DFT results

* fluorinated monoclinic HfO2(-111), with 18.3 F per nm², reaction Hf(CH3COO)3* + F* → Hf vacancy + HfF(CH3COO)3(g) at a top Hf atom (originally bonded to 6 F; already out on the surface, 6.3 Å from its lattice site), in a rebuilt form of the surface, 1.31 nm² cell: r²SCAN+rVV10 (remark: not checked against measurements; includes a rearrangement of the surface; the last uptake includes an O atom's return to its site; the surface has many rebuilt forms, and lower ones may exist; the surface is metastable, as it has a lower form) E<sub>des</sub>(etch product) 4.10 eV
* HfF<sub>4</sub>(100) surface, reaction Hf(tfac)2* + 2 F* → Hf vacancy + HfF2(tfac)2(g) (tfac = trifluoroacetylacetonate) at a top Hf atom (originally bonded to 6 F), 1.52 nm^2 surface supercell: r²SCAN+rVV10 (remark: not checked against measurements; a state may be metastable) E<sub>des</sub>(etch product) 4.19 eV
* LaCl3(10-10), reaction La(NH2)2* + Cl* → La vacancy + LaCl(NH2)2(g) at a top La atom (originally bonded to 8 Cl), 1.96 nm² cell: ωB97M-V//r²SCAN+rVV10 (remark: not checked against measurements) E<sub>des</sub>(etch product) 5.72 eV
* SnF4(001), reaction Sn(THF)2* + 4 F* → Sn vacancy + SnF4(THF)2(g) at a top Sn atom (originally bonded to 6 F), 1.65 nm² cell: rev-vdW-DF2//r²SCAN+rVV10 (remark: not checked against measurements; a state may be metastable) E<sub>des</sub>(etch product) 3.15 eV
* bare (111) facet of bixbyite-structured Y<sub>2</sub>O<sub>3</sub>, reaction Y(SCH3)3* + 3 H* (on O) → Y vacancy holding 3 H + Y(SCH3)3(g) at a top Y atom (originally bonded to 5 O), 1.94 nm^2 surface supercell: ωB97M-V//r²SCAN+rVV10 (remark: not checked against measurements; a state may be metastable) E<sub>des</sub>(etch product) 7.63 eV
* CuCl<sub>2</sub>(001) surface, reaction Cu(tfac)* + Cl* → Cu vacancy + CuCl(tfac)(g) (tfac = trifluoroacetylacetonate) at a top Cu atom (originally bonded to 4 Cl), 1.67 nm^2 surface supercell: r²SCAN+rVV10 (remark: not checked against measurements; a lower magnetic state may exist) E<sub>des</sub>(etch product) 1.92 eV
* α-AlF<sub>3</sub>(01-12), six-coordinated site, reaction Al(OiPr)3* → Al vacancy + Al(OiPr)3(g) at a top Al atom (originally bonded to 6 F), 1.92 nm^2 surface supercell: rev-vdW-DF2//r²SCAN+rVV10 (remark: not checked against measurements; a state may be metastable) E<sub>des</sub>(etch product) 4.56 eV
* fluorinated bixbyite In2O3(111), with 3.4 F per nm², reaction In(tfac)3* → In vacancy + In(tfac)3(g) (tfac = trifluoroacetylacetonate) at a top In atom (originally bonded to 3 O and 3 F), 1.78 nm² cell: r²SCAN+rVV10 (remark: not checked against measurements; a state may be metastable) E<sub>des</sub>(etch product) 3.07 eV
* ZnF<sub>2</sub>(101) surface, reaction Zn(CH3)2* → Zn vacancy + Zn(CH3)2(g) at a top Zn atom (originally bonded to 5 F), 1.32 nm^2 surface supercell: ωB97M-V//r²SCAN+rVV10 (remark: not checked against measurements; a state may be metastable) E<sub>des</sub>(etch product) 1.07 eV
* MgF<sub>2</sub>(110) surface, reaction Mg(NH2)2* → Mg vacancy + Mg(NH2)2(g) at a top Mg atom (originally bonded to 5 F), 1.58 nm^2 surface supercell: RPBE//r²SCAN+rVV10 (remark: not checked against measurements; a state may be metastable) E<sub>des</sub>(etch product) 3.13 eV
* ScF<sub>3</sub>(100) surface at a six-coordinate site, reaction Sc(NH3)2* + 3 F* → Sc vacancy + ScF3(NH3)2(g) at a top Sc atom (originally bonded to 6 F), 1.62 nm^2 surface supercell: ωB97M-V//r²SCAN+rVV10 (remark: not checked against measurements; a state may be metastable; includes a rearrangement of the surface; the vacancy's form may be peculiar to r2SCAN+rVV10) E<sub>des</sub>(etch product) 3.93 eV
* surface-fluorinated α-Al<sub>2</sub>O<sub>3</sub>(0001), 10.2 F nm⁻², reaction Al(SCH3)3* → Al vacancy + Al(SCH3)3(g) at a top Al atom (originally bonded to 3 F and 3 O), for a reconstructed variant of the surface, lateral cell area 1.37 nm²: RPBE//r²SCAN+rVV10 (remark: not checked against measurements; a state may be metastable; the surface has many rebuilt forms, and lower ones may exist) E<sub>des</sub>(etch product) 3.07 eV
* β-ZrF<sub>4</sub>(100) with one added ZrF<sub>4</sub> unit, reaction Zr(HCOO)* + 3 F* → ZrF3(HCOO)(g) at the added Zr atom (originally bonded to 6 F), 1.54 nm^2 surface supercell: HSE06-D3(BJ)//r²SCAN+rVV10 (remark: not checked against measurements) E<sub>des</sub>(etch product) 2.26 eV
* MnCl2(10-14), reaction MnBr2* → Mn vacancy + MnBr2(g) at a top Mn atom (originally bonded to 5 Cl), 1.58 nm² cell: r²SCAN+rVV10 (remark: not checked against measurements) E<sub>des</sub>(etch product) 2.81 eV
* chlorinated monoclinic HfO2(-111), with 9.2 Cl per nm², reaction Hf(NH2)3* + Cl* → Hf vacancy + HfCl(NH2)3(g) at a top Hf atom (originally bonded to 4 O and 3 Cl), 1.31 nm² cell: ωB97M-V//r²SCAN+rVV10 (remark: not checked against measurements; includes the strain of a crowded layer; may include a rearrangement of the surface) E<sub>des</sub>(etch product) 4.03 eV
* (01-12) CrF<sub>3</sub> at the fivefold site, reaction CrCl3* → Cr vacancy + CrCl3(g) at a top Cr atom (originally bonded to 5 F), 1.27 nm^2 surface supercell: rev-vdW-DF2//r²SCAN+rVV10 (remark: not checked against measurements; a state may be metastable; includes a rearrangement of the surface; its electronic state is in doubt) E<sub>des</sub>(etch product) 4.06 eV
* (01-12) GaF<sub>3</sub> at the fivefold site, reaction Ga(CF3COO)3* → Ga vacancy + Ga(CF3COO)3(g) at a top Ga atom (originally bonded to 5 F), 2.01 nm^2 surface supercell: RPBE//r²SCAN+rVV10 (remark: not checked against measurements; a state may be metastable) E<sub>des</sub>(etch product) -0.13 eV
* HfOF<sub>2</sub> (amorphous), reaction Hf(acac)2* + 2 F* → Hf vacancy + HfF2(acac)2(g) at a top Hf atom (originally bonded to 6 F), 1.39 nm^2 surface supercell: ωB97M-V//r²SCAN+rVV10 (remark: not checked against measurements; a state may be metastable; one site of one small amorphous model) E<sub>des</sub>(etch product) 3.55 eV
* HfF<sub>4</sub> (amorphous), reaction Hf(OCH3)3* + F* → Hf vacancy + HfF(OCH3)3(g) at a top Hf atom (originally bonded to 6 F), 1.39 nm^2 surface supercell: ωB97M-V//r²SCAN+rVV10 (remark: not checked against measurements; one site of one small amorphous model) E<sub>des</sub>(etch product) 3.95 eV